Simulation summary

Au3TlBi2 (P-6m2) by DFT (r2SCAN) => density 12.89 g/cm³, energy above competing phases 28 meV/atom, cohesive energy 2.82 eV/atom, states at Fermi level 0.37 per eV per atom
TiNb2Ge2 (P4/mbm) by DFT (r2SCAN) => density 7.66 g/cm³, energy above competing phases 11 meV/atom, cohesive energy 5.66 eV/atom, states at Fermi level 0.28 per eV per atom
Hg3Tl4Pb3 (P63mc) by DFT (r2SCAN) => density 11.37 g/cm³, energy above competing phases 51 meV/atom, cohesive energy 1.79 eV/atom, states at Fermi level 0.63 per eV per atom
K2LiVO4 (I-4) by DFT (r2SCAN) => density 2.77 g/cm³, energy above competing phases 28 meV/atom, cohesive energy 4.84 eV/atom
CsP2ON3 (Ima2) by DFT (r2SCAN) => density 4.15 g/cm³, energy above competing phases 52 meV/atom, cohesive energy 4.60 eV/atom
Pt3CdGa2 (P4/mmm) by DFT (r2SCAN) => density 14.81 g/cm³, energy above competing phases 95 meV/atom, cohesive energy 4.48 eV/atom, states at Fermi level 0.34 per eV per atom
Cs2CaSiTe4 (I-42m) by r2SCAN+rVV10 => density 4.46 g/cm³, cohesive energy 3.38 eV/atom
Mg4NiGeH4 (P-42m) by r2SCAN+rVV10 => density 2.94 g/cm³, energy above competing phases 43 meV/atom, cohesive energy 2.83 eV/atom, states at Fermi level 0.03 per eV per atom